Mn2Si2O7 [Cmcm, No. 63] by r2SCAN+U -> effective mass of electrons along the crystallographic c axis 1.5 m_0, electron effective mass along [010] 3.3 m_0, a-axis electron effective mass 4.5 m_0